First-principles data

- fluorinated rutile GeO2(110), with 5.6 terminal F and 5.6 bridging F per nm², band of the skeletal bend at Ge bonded to two F and four O (mixed with the symmetric Ge-F stretch of F bonded to two Ge; 3 modes per cell), 1.1 nm² cell: r²SCAN+rVV10 (remark: such values missed their lab check in r2SCAN+rVV10) harmonic wavenumber of the band's lowest mode 519 cm-1, harmonic wavenumber of the band's highest mode 541 cm-1
- bare W(110), reaction SiH2I2 → SiH2I* + I* at a full inhibitor layer of butanethiol (bound by BuSH → C4H9* + S* + ½ H2; 2.7 per nm²), 1.48 nm² cell, gas at 10 Pa: transition-state theory on rev-vdW-DF2//r²SCAN+rVV10 (remark: not checked against measurements; from a constrained structure, not a true saddle; the inhibitors move aside, over an unknown barrier; the top may be a constrained point on the way into the layer; with estimated vibrations) Arrhenius activation energy of the reaction from the adsorbed state (400 °C) 1.04 eV, log10 of the rate constant of the reaction from the adsorbed state in s⁻¹ (400 °C) 4.4, log10 of the reaction probability per collision (400 °C) -9.5
- wurtzite-structure GaN with 33.3% of its cation sites occupied by La, (0001)-oriented film at +3% biaxial strain, single Ga32La16N48 special quasirandom structure, monodomain: r²SCAN (remark: the same calculation in r2SCAN+rVV10 missed its lab check) piezoelectric constant d33,f of a clamped film (along its normal) 5.52 pm/V
- HCl adsorbate on a clean In0.5Ga0.5As(110) substrate, undissociated, 0.69 molecules/nm²: RPA+rSE@PBEsol//r²SCAN+rVV10 (remark: not checked against measurements; the alloy is an ordered stand-in; at best metastable, as a reacted form is lower in r2SCAN+rVV10) adsorption energy (negative if bound) -0.40 eV
- NH3* + Cl* → NH2* + HCl* over Mo(110) at an Cl precoverage of 8.9 per nm², simulation cell of 1.12 nm² in the surface plane: harmonic transition-state theory on optB88-vdW//rev-vdW-DF2 (remark: the same calculation in rev-vdW-DF2 missed its lab check on clean surfaces' barriers; the layer rearranges into a higher form than its reference, and a lower one may exist; the barrier may be too high, as the path starts above the reactants' lowest state) log10 of the forward rate constant in s⁻¹ (200 °C, per site at unit coverages) 2.7, log10 of the forward rate constant in s⁻¹ (300 °C, per site at unit coverages) 4.6, log10 of the forward rate constant in s⁻¹ (400 °C, per site at unit coverages) 5.9
- reaction [WO2F(OH)(H2O)2] + HF ⇌ [WO2F2(H2O)2] + H2O in aqueous solution: r²SCAN-D4/SMD//B3LYP-D4 with no outer waters (remark: not checked against measurements, and ωB97M-V/SMD's mean absolute error on binding constants is 8.1 log units) log10 of the equilibrium constant at 25 °C 5.7
- the gas-phase reaction Si(NMe2)3(dmae) → Si(NMe2)3 + dmae, dmae: 2-dimethylaminoethoxo: a collision-limit estimate on ωB97M-V//PBE0-D3(BJ) (remark: not checked against measurements) log10 of an upper bound on the high-pressure rate constant in s⁻¹ (200 °C) -34.6, log10 of an upper bound on the high-pressure rate constant in s⁻¹ (300 °C) -24.7, log10 of an upper bound on the high-pressure rate constant in s⁻¹ (400 °C) -17.8
- amorphous SiC:H dielectric whose H atomic fraction is 42% (represented by Si40C44H60), reaction Si-C + H2 → Si-H + H-C of one molecule with one Si-C bond, at one 1.94 Å bond picked for a low transition state, with the attacked Si bonded to 3 C and 1 Si, and the leaving C to 1 H and 3 Si at angles of 105°, 111° and 112° to the bond, in the product: r²SCAN+rVV10 (remark: the glass is a bond-switching model) distance from the attacked Si to the leaving C 2.96 Å, distance from the attacked Si to the molecule's attacking H 1.47 Å, distance from the molecule's attacking H to the transferred H 1.86 Å, distance from the leaving C to the transferred H 1.09 Å